compound; case; functional; remark; net number of Mo atoms deposited per unit area per cycle at 100 °C [atoms/nm²]; net number of Mo atoms deposited per unit area per cycle at 200 °C [atoms/nm²]
thermal ALD of Mo on Mo(110) from MoF6, then HI, then H2; doses: 10 Pa for 2 s then 100 Pa for 10 s then 100 Pa for 10 s, with 5 s purges; a mean-field microkinetic model on RPBE//rev-vdW-DF2 (worse than guessing on published processes); "this model missed its lab check; no growth of Mo; that may be false, as this functional puts deposition too far uphill"; 0.00; 0.13